Formula & System & Theory & Remark & E$_{B}$(Rh 3d5/2) (E$_{F}$ = 0, calibrated to one experimental line) [eV] & E$_{B}$(Rh 3d5/2) − E$_{B}$(substrate Rh 3d5/2) [eV] \\
\hline
bare Rh(111) surface & surface Rh atom (bonded to 9 Rh, and to 2 C of the adsorbate; 0.1 Å above the adsorbate-free surface's top heavy atom; one of 2 alike) beside intact adsorbed aniline, at a coverage of 1.01/nm² & RPBE ΔSCF on r2SCAN+rVV10 geometries & its lab check passed, but had no case like this & 307.16 & -0.06 \\